First-principles data

RbLi2F3 in I4/mmm was studied in PBEsol, where its static dielectric constant equals 8.1.

ZnZrF6 in R-3 was studied in r2SCAN+D3(BJ), where its static dielectric constant equals 7.8.